At the PBE level, a (0001)-oriented surface of NaMo3Se3 (sodium molybdenum selenide) (space group P63/m) (t_film = 11.3 Å) shows an average nearest-neighbor distance ⟨dNN⟩ of 2.660 Å, a film thickness t from the outermost nuclear positions of 9.140 Å and a min. internuclear distance of 2.480 Å.
At the PBE level, a (100)-oriented surface of HfSiSe (space group P4/nmm) (t_film = 7.1 Å) shows an average nearest-neighbor distance ⟨dNN⟩ of 2.609 Å, a film thickness t from the outermost nuclear positions of 5.672 Å and a min. internuclear distance of 2.451 Å.
At the PBE level, a (10-11)-oriented surface of CaAl2Ge2 (calcium aluminum germanide) (space group P-3m1) (t_film = 13.0 Å) shows an average nearest-neighbor distance ⟨dNN⟩ of 2.626 Å, a film thickness t from the outermost nuclear positions of 12.68 Å and a min. internuclear distance of 2.464 Å.
At the PBEsol level, a (10-10)-oriented surface of Fe-Pd compound FePd (space group R-3m) (t_film = 6.2 Å) shows an average nearest-neighbor distance ⟨dNN⟩ of 2.511 Å, a film thickness t from the outermost nuclear positions of 5.316 Å and a min. internuclear distance of 2.394 Å.
According to PBEsol, a (111)-oriented surface of Ru (space group Fm-3m) (t_film = 10.9 Å) has an average nearest-neighbor distance ⟨dNN⟩ of 2.600 Å, a film thickness t from the outermost nuclear positions of 8.546 Å and a min. internuclear distance of 2.584 Å.
At the PBE level, the (010) surface of YAl3N4 (space group Cm) (4.9 Å film) shows an average nearest-neighbor distance ⟨dNN⟩ of 1.888 Å, a film thickness t from the outermost nuclear positions of 3.822 Å and a min. internuclear distance of 1.812 Å.
According to PBE+D3(BJ), a 2D slab of TaSnSe4 (tantalum tin selenide) (space group P2/m) (1-layer slab) has an average nearest-neighbor distance ⟨dNN⟩ of 2.624 Å, a distance between the outermost atomic planes of 3.143 Å, a lattice constant a of 3.643 Å and a lattice constant b of 6.736 Å.
According to PBEsol, a film, in (10-10) orientation, of GaN (gallium nitride) (≈14 Å thick, Ga → In substitution at the outermost Ga sites) has an average nearest-neighbor distance ⟨dNN⟩ of 1.943 Å, a distance between the outermost atomic planes of 12.22 Å and a shortest interatomic distance between a substituted site and the remainder of the film of 2.053 Å.
According to PBEsol, a (110)-oriented surface of β-LiPb (t_film = 9.9 Å) has an average nearest-neighbor distance ⟨dNN⟩ of 3.041 Å, a film thickness t from the outermost nuclear positions of 7.718 Å and a min. internuclear distance of 3.036 Å.
At the r2SCAN level, the (11-20) surface of CdSnAs2 (space group R-3m) (4.0 Å film) shows an average nearest-neighbor distance ⟨dNN⟩ of 2.529 Å, a film thickness t from the outermost nuclear positions of 3.397 Å and a min. internuclear distance of 2.495 Å.
According to PBEsol, a (100)-oriented surface of WAs2 (tungsten arsenide) (space group C2/m) (t_film = 15.8 Å) has an average nearest-neighbor distance ⟨dNN⟩ of 2.547 Å, a film thickness t from the outermost nuclear positions of 14.22 Å and a min. internuclear distance of 2.442 Å.
At the PBEsol level, the (11-20) surface of CuPt-ordered InGaSb2 (space group R3m) (6.7 Å film) shows an average nearest-neighbor distance ⟨dNN⟩ of 2.696 Å, a film thickness t from the outermost nuclear positions of 5.178 Å and a min. internuclear distance of 2.637 Å.